Simulation summary

crystal & method & valence band offset ΔE$_{v}$ (positive if lower in the substrate) [eV] & conduction band offset ΔE$_{c}$ (positive if lower in the substrate) [eV] \\
\hline
F-43m LiAlGe(110) on Pca21 ZrO2(110) & r2SCAN+rVV10 with HSE06 band edges & 4.93 & -0.25 \\